Computed values

We ran r²SCAN+D3(BJ) on a two-dimensional (2D) nanosheet of Ta2Te2Se [C2/m] (1 layer thick) and found that its mean distance to the nearest neighbour is 2.680 Å, its height between the outermost atoms is 4.326 Å, its lattice constant a is 3.466 Å and its lattice constant b is 20.48 Å.
We ran GGA-PBEsol on the (100) surface plane of Pt2Au [I4/mmm] (film 5.6 angstroms in thickness) and found that its mean distance to the nearest neighbour is 2.683 Å, its distance between the film's outermost nuclei is 4.045 Å and its shortest distance between two atoms is 2.655 Å.
When the (101) surface plane of CaRuP [P4/nmm] (film 10.4 angstroms in thickness) is calculated with r²SCAN, the mean distance to the nearest neighbour is 2.451 Å, the distance between the film's outermost nuclei is 8.824 Å and the shortest distance between two atoms is 2.249 Å.
When the (100) surface of HfO2 [P42/nmc] (8.9 Å film) is calculated with r²SCAN (remark: doubtful: the cell's symmetry or starting geometry may have kept it from a lower structure), the mean distance to the nearest neighbour is 2.043 Å, the distance between the film's outermost nuclei is 7.258 Å and the shortest distance between two atoms is 1.993 Å.
When the (110) surface plane of VRhNiZn [P4mm] (film 3.8 angstroms in thickness) is calculated with r²SCAN, the mean distance to the nearest neighbour is 2.393 Å, the distance between the film's outermost nuclei is 2.003 Å and the shortest distance between two atoms is 2.357 Å.
When a two-dimensional (2D) nanosheet of LaFAt2 [R3m] (number of layers: 2) is calculated with HSE06+D3, the mean distance to the nearest neighbour is 2.948 Å, the height between the outermost atoms is 12.95 Å and the mean spacing of the layers is 8.303 Å.
We ran r²SCAN on the (110) surface plane of WPtAu [P4/nmm] (film 9.8 angstroms in thickness) and found that its mean distance to the nearest neighbour is 2.721 Å, its distance between the film's outermost nuclei is 8.175 Å and its shortest distance between two atoms is 2.642 Å.
When the (10-11) surface of Ni4Zn [R-3m] (8.6 Å film) is calculated with r²SCAN, the mean distance to the nearest neighbour is 2.401 Å, the distance between the film's outermost nuclei is 7.562 Å and the shortest distance between two atoms is 2.359 Å.
When a two-dimensional (2D) nanosheet of 2H-tin(IV) sulfide [P-3m1] (1 layer thick) is calculated with r²SCAN+D3(BJ), the mean distance to the nearest neighbour is 2.570 Å, the height between the outermost atoms is 2.931 Å and the lattice constant a is 3.656 Å.
When the (100) surface plane of Ni2ZrGe2 [I4/mmm] (film 7.6 angstroms in thickness) is calculated with r²SCAN, the mean distance to the nearest neighbour is 2.396 Å, the distance between the film's outermost nuclei is 6.330 Å and the shortest distance between two atoms is 2.277 Å.
We ran HSE on the (001) surface of CuPtBiS3 [P212121] (12.5 Å film) and found that its mean distance to the nearest neighbour is 2.340 Å, its distance between the film's outermost nuclei is 10.70 Å and its shortest distance between two atoms is 2.224 Å.
We ran HSE on the (100) surface of RbSr2TaO5 [Immm] (8.0 Å film) and found that its mean distance to the nearest neighbour is 2.165 Å, its distance between the film's outermost nuclei is 6.399 Å and its shortest distance between two atoms is 1.864 Å.
We ran GGA-PBEsol on a (010)-oriented film of Sc2ZrNiAu2Al3 (t_film ≈ 12 Å, surface ∥ parent {10-10}_hex, Hg replacing the outermost Au) and found that its mean distance to the nearest neighbour is 2.629 Å, its height between the outermost atoms is 10.98 Å and its distance from a replaced site to the nearest atom of the rest of the film is 2.837 Å.
We ran HSE on the (001) surface plane of NaInSi2O6 clinopyroxene (film 10.3 angstroms in thickness) and found that its mean distance to the nearest neighbour is 1.708 Å, its distance between the film's outermost nuclei is 9.906 Å and its shortest distance between two atoms is 1.550 Å.
We ran r²SCAN on the (100) surface plane of LaPtGe3 [I4mm] (film 6.7 angstroms in thickness) and found that its mean distance to the nearest neighbour is 2.601 Å, its distance between the film's outermost nuclei is 4.807 Å and its shortest distance between two atoms is 2.383 Å.
We ran HSE on the (110) surface plane of NaLiZnSe2 [C2/m] (film 15.2 angstroms in thickness) and found that its mean distance to the nearest neighbour is 2.532 Å, its distance between the film's outermost nuclei is 14.65 Å and its shortest distance between two atoms is 2.294 Å.
When a (110)-oriented film of Ta2WCu (thickness ≈ 9 Å, Ag substituted for the outermost Cu) is calculated with GGA-PBEsol, the mean distance to the nearest neighbour is 2.676 Å, the height between the outermost atoms is 7.557 Å and the distance from a replaced site to the nearest atom of the rest of the film is 2.807 Å.
When the (100) surface of MoCo3Ni4 [I4/mmm] (6.9 Å film) is calculated with r²SCAN, the mean distance to the nearest neighbour is 2.422 Å, the distance between the film's outermost nuclei is 5.632 Å and the shortest distance between two atoms is 2.403 Å.
We ran r²SCAN on the (001) surface plane of Ag8Cu [P-1] (film 12.2 angstroms in thickness) and found that its mean distance to the nearest neighbour is 2.764 Å, its distance between the film's outermost nuclei is 11.17 Å and its shortest distance between two atoms is 2.670 Å.
When the (001) surface of WMo2Ge6 [Fmmm] (14.0 Å film) is calculated with r²SCAN, the mean distance to the nearest neighbour is 2.613 Å, the distance between the film's outermost nuclei is 11.86 Å and the shortest distance between two atoms is 2.555 Å.
We ran r²SCAN on the (110) surface plane of Ta5W3 [P4/mmm] (film 9.1 angstroms in thickness) and found that its mean distance to the nearest neighbour is 2.716 Å, its distance between the film's outermost nuclei is 6.753 Å and its shortest distance between two atoms is 2.696 Å.
We ran r²SCAN on the (11-20) surface plane of Ba2Zn2SiSn [P-6m2] (film 4.5 angstroms in thickness) and found that its mean distance to the nearest neighbour is 2.709 Å, its distance between the film's outermost nuclei is 2.712 Å and its shortest distance between two atoms is 2.291 Å.
We ran GGA-PBEsol on the (10-11) surface of Ti2Cr2C3 [R-3m] (10.1 Å film) and found that its mean distance to the nearest neighbour is 1.945 Å, its distance between the film's outermost nuclei is 8.674 Å and its shortest distance between two atoms is 1.814 Å.
When the (010) surface of GaAl2P2Sb [Cm] (4.0 Å film) is calculated with HSE, the mean distance to the nearest neighbour is 2.348 Å, the distance between the film's outermost nuclei is 3.145 Å and the shortest distance between two atoms is 2.288 Å.